Computed values

formula & symmetry & case & functional & remark & result \\
\hline
cubic AlOs & Pm$\bar{3}$m & N trapped at a vacancy of Os, nitrogen with 2 Al and 3 Os in its coordination shell & PBEsol on rescaled r2SCAN geometries & not checked against measurements & binding energy of interstitial nitrogen to the vacancy excluding ZPE (positive for attraction) 0.61 eV; energy released when the vacancy captures an interstitial N atom (positive if exothermic, with r²SCAN zero-point correction) 0.61 eV \\
cubic Pd & Fm$\bar{3}$m & N trapped at a vacancy, N coordinated by 5 Pd & r2SCAN+rVV10 on rescaled r2SCAN geometries & not checked against measurements; run without spin, though r2SCAN would give the crystal moments & binding energy of interstitial nitrogen to the vacancy excluding ZPE (positive for attraction) 0.35 eV; energy released when the vacancy captures an interstitial N atom (positive if exothermic, with r²SCAN zero-point correction) 0.34 eV \\
cubic AlRu & Pm$\bar{3}$m & N trapped at a vacancy of Ru, nitrogen with 2 Al and 3 Ru in its coordination shell & r2SCAN+rVV10 on rescaled r2SCAN geometries & not checked against measurements & binding energy of interstitial nitrogen to the vacancy excluding ZPE (positive for attraction) 0.33 eV; energy released when the vacancy captures an interstitial N atom (positive if exothermic, with r²SCAN zero-point correction) 0.33 eV \\
NiSi & Pnma & N trapped at a vacancy of Ni, N next to 3 Si and 1 Ni & PBEsol on rescaled r2SCAN geometries & not checked against measurements & binding energy of interstitial nitrogen to the vacancy excluding ZPE (positive for attraction) 1.82 eV; energy released when the vacancy captures an interstitial N atom (positive if exothermic, with r²SCAN zero-point correction) 1.82 eV \\
hexagonal Hf & P6$_3$/mmc & N trapped at a vacancy, N coordinated by 5 Hf & r2SCAN & not checked against measurements; a site further from the vacancy may bind it more & binding energy of interstitial nitrogen to the vacancy excluding ZPE (positive for attraction) -0.50 eV; E$_b$ of interstitial N to the vacancy (with ZPE, E$_b$ > 0 for attraction) -0.49 eV \\
Pd2Si & P-62m & N trapped at a vacancy of Si, the lowest of the inequivalent Si sites, N next to 1 Si and 3 Pd, host Si displaced off the lattice sites & r2SCAN & not checked against measurements; the whole cell distorts, so it may depend much on the cell's size & binding energy of interstitial nitrogen to the vacancy excluding ZPE (positive for attraction) 0.62 eV; E$_b$ of interstitial N to the vacancy (with ZPE, E$_b$ > 0 for attraction) 0.61 eV \\
cubic V & Im$\bar{3}$m & N trapped at a vacancy, N coordinated by 5 V & r2SCAN+rVV10 on rescaled r2SCAN geometries & not checked against measurements; run without spin, though r2SCAN would give the crystal moments; a site further from the vacancy may bind it more & binding energy of interstitial nitrogen to the vacancy excluding ZPE (positive for attraction) -0.14 eV; energy released when the vacancy captures an interstitial N atom (positive if exothermic, with r²SCAN zero-point correction) -0.14 eV \\
tetragonal Al$_2$Cu & I4/mcm & N trapped at a vacancy of Al, N coordinated by 4 Al & r2SCAN+rVV10 on rescaled r2SCAN geometries & not checked against measurements & binding energy of interstitial nitrogen to the vacancy excluding ZPE (positive for attraction) 0.24 eV; energy released when the vacancy captures an interstitial N atom (positive if exothermic, with r²SCAN zero-point correction) 0.24 eV \\